Calculated properties

Compound & Symmetry & Case & Functional & Remark & Formation energy per atom [eV/atom] \\
\hline
ZrZnO$_{2}$Br$_{2}$ & P4mm & - & vdW-DF-cx & doubtful: it includes the strain energy of another functional's geometry & -2.26 \\
In2AlAsSb2 & C2/m & - & PET-MAD-S 1.6 (machine-learned potential) & - & -0.01 \\
Pt$_{3}$CoSiGe$_{3}$ & Pm & - & GGA-PBEsol & - & -0.52 \\
Y$_{3}$SbTe$_{6}$ & - & isolated sheet & GGA-PBEsol & - & -1.03 \\
CoNiAl & I4mm & - & GGA-PBEsol & - & -0.31 \\
SbGaN$_{2}$ & P3m1 & - & PET-OMat-S (machine-learned potential) & doubtful: it includes the strain energy of another functional's geometry & 0.21 \\
MnCrTe$_{2}$ & Pmma & initial space group: Pmma & MACE-MPA-0 (machine-learned potential) & doubtful: it relaxed to a cell whose proportions differ from the given one's by over 8% & -0.10 \\
TiVSi & F$\bar{4}$3m & - & r2SCAN meta-GGA & doubtful & 0.24 \\